Computed values

## TiP-type ZrAs (space group P6_3/mmc), +2% biaxial strain in the (0001) plane, other dimensions held
DFT-PBEsol results
mean nearest-neighbour distance: 2.712 Å
minimum first-shell coordination distance d_min of Zr: 2.678 Å
maximum first-shell bond length around zirconium: 2.813 Å

## rocksalt ZrN (space group Fm-3m), -3% biaxial strain in the (001) plane, other dimensions held
DFT-PBEsol results
mean nearest-neighbour distance: 2.208 Å
minimum first-shell coordination distance d_min of Zr: 2.208 Å
maximum first-shell bond length around zirconium: 2.276 Å

## TiMoSiC (space group P63mc), on the lattice of TiMoAlC
DFT-PBEsol results
mean nearest-neighbour distance: 2.271 Å
⟨d⟩ from the Si site to its 12 NNs: 2.882 Å

## Sr2Pb (space group Pnma), on the lattice of Sr2Sn
DFT-PBEsol results
mean nearest-neighbour distance: 3.349 Å
⟨d⟩ from the Pb site to its 9 NNs: 3.520 Å